According to rMS-RPBEl, CsRb2BiF6 in R3 has a volume of 25.8 Å³ per atom.
According to LDA, CuV2O4 in Fd-3m (remark: not the ground state) has a theoretical band gap of 0.00 eV.
According to MACE-MPA-0+D3(BJ) (machine-learned potential), InGaAsSb in Pmm2 has a volume of 28.5 Å³ per atom.
At the HSE06 level, RbCu2VS4 in Ama2 (+6.75% shear strain between [100] and [010]) shows a lowest optical phonon at the zone centre (negative if imaginary) of 41.04 cm⁻¹.
At the r²SCAN level, potassium indium tungstate (KInW2O8) in P-3m1 shows a highest zone-centre vibration of the computed cell of 1018 cm⁻¹.
According to PBEsol, MoPt2 in Immm (-0.5% uniaxial strain along [100]) has a density of states within about 0.2 eV of the Fermi level of 0.610 states/eV per atom, a mean Fermi velocity of 5.356 10⁵ m/s, an energy relative to the unstrained cell of 0.446 meV/atom and a uniaxial stress, positive in tension of -1.986 GPa.
At the BLYP level, AlB2-type niobium diboride in P6/mmm shows a theoretical band gap of 0.00 eV. As measured, it has a band gap of 0 eV (AlB2 type, a metal, no gap).
At the r²SCAN level, Lu2ScInGaN5 in Imm2 (remark: doubtful) shows a hole mass (harmonic mean over directions) of 0.456 m_e.
At the PBEsol level, PbB2SiO6 in R-3 shows a bulk modulus of 142 GPa.
At the PBEsol level, LaAgBi2 in P4/nmm (remark: without LO-TO splitting) shows a top optical phonon of 129 cm⁻¹.
According to r2SCAN+SOC, Zr4TiZn in P4/mmm has an energy of formation of -0.05 eV per atom.
According to r²SCAN, YInSe3 in R3c has a hole mass (harmonic mean over directions) of 0.751 m_e.
At the PBEsol level, HfFe5 in F-43m (remark: without LO-TO splitting) shows a top optical phonon of 422 cm⁻¹.
At the PBEsol+U level, Hf2GeTiO8 in Cmm2 (on the lattice of Hf2ZrTiO8) shows a theoretical band gap of 1.93 eV.
At the r²SCAN level, Sn7STe6 in R-3m shows a density of 6.218 g/cm³, a mean distance to the nearest neighbour of 3.129 Å, a lattice constant a of 4.452 Å, a lattice constant c of 76.01 Å and a mean distance from the Sn site to its 6 nearest neighbours of 3.146 Å.
At the r²SCAN level, BeAg2SiO4 in I-4 shows a volume of 11.1 Å³ per atom.